Computed values

According to r²SCAN, La5AuSi2 [I4/mcm, #140] has a stiffness coefficient c11 of 93.5 GPa, a stiffness coefficient c12 of 41.6 GPa, a stiffness coefficient c13 of 38.3 GPa, a stiffness coefficient c33 of 53.2 GPa, a stiffness coefficient c44 of 14.1 GPa and a stiffness coefficient c66 of 14.8 GPa.
At the r²SCAN+U+rVV10 level, ordered VI1.5Br0.5 [C2/m, #12] shows an electric field gradient (EFG) Vzz at bromine nuclei of -6.12 ×10²¹ V/m², an asymmetry parameter η of the Br EFG tensor of 0.56, a size of the Br NMR quadrupolar coupling CQ of 45.7 MHz and a maximum bromine nuclear quadrupole resonance (NQR) frequency of 24.0 MHz.
According to r²SCAN, LaY2Pt [Pnma] has a shortest La–Pt distance of 2.86 Å and a shortest Y–Pt distance of 2.87 Å.
According to r²SCAN, Suzuki phase Li6MgBr8 has an occupation n_4p per Br atom of 5.7 and an occupied Br 4p band centre relative to the VBM of -1.29 eV.
At the r²SCAN level, Y2CuGa2Ge [P-6m2, #187] shows a bulk modulus B0 of 87 GPa.
According to r²SCAN, Th2Pd2In [P4/mbm, #127] has a DOS at EF of 0.70 per eV per atom.
According to r²SCAN, monoclinic sodium antimony disulfide [C2/c, #15] has a bulk modulus B0 of 26 GPa.
According to r²SCAN+rVV10, C32H32N2O4S4 [P-1, #2] has a computed bandgap energy of 1.31 eV.